Calculated properties

compound, space group, system, method, remark, result
Mg2PbS3, P-3m1, -, TASK, -, m_e* 0.46 m0
In3GaN2As2, Cm, +1% biaxial strain in the (010) plane, HSE, -, volume 20.0 Å³/atom
Li3PS4, P-43m, -, DD-r2SCANH, -, "calculated direct gap E_g,dir 6.007 eV"
NbCo5, Cmmm, -, GGA-PBEsol, -, lowest zone-center optical phonon frequency (negative if imaginary) 150.3 1/cm
In2Ga3As4Sb, R3m, +1% biaxial strain in the (0001) plane, SG4, -, volume 26.3 Å³/atom
PbCd2S2Se, Cmc21, -, r²SCAN, -, m_e* 0.67 m0
CsRbK2Cd4As4, C2/m, -1.2% uniaxial strain along [001], HSE, -, calculated band gap 0.47 eV
Sr2BaIn, P4mm, -, AM05, doubtful: it relaxed to a cell whose proportions differ from the given one's by over 8%, volume 42.2 Å³/atom
NaSnCl3, Cmc2_1, on the lattice of NaSnBr3, rVV10, -, calculated band gap 2.60 eV
BaLaTi2O5, P4/mmm, -, GGA-PBEsol, -, electron-phonon resistivity at 300 K 34.1 μΩ·cm
Rb2KTeH, P4/mmm, -, SevenNet-l3i5 (machine-learned potential), -, C44 12.72 GPa; Poisson's ratio (Hill) 0.286; polycrystalline P-wave velocity 3.380 km/s; transverse wave speed c_T in a polycrystalline solid 1.849 km/s; Θ_D (elastic) 185.9 K
CdMg3SeTe3, P3m1, -, GGA-PBEsol, -, m_e* 0.15 m0
RhGe2, Pnnm, -, r²SCAN, -, electronic DOS in a window of about ±0.2 eV centered on the Fermi energy 0.341 states/eV per atom; ħω_p (directional average) 5.185 eV; ρ_0λ averaged over transport directions 13.42 10⁻¹⁶ Ω m²
Ag3Cd2BiO6, C2/m, -3% biaxial strain in the (010) plane, HSE12, -, E_strain 20.52 meV/atom; ⟨σ_∥⟩ (tension positive) -7.123 GPa
In3Al2P2Sb3, R3m, "+3% biaxial strain in the (0001) plane, other dimensions held", HSE, -, calculated band gap 0.20 eV
HfTi2Te6, P-31m, "-3% biaxial strain in the (0001) plane, other dimensions held", r2SCAN+D3(BJ), -, lowest zone-center optical phonon frequency (negative if imaginary) 76.04 1/cm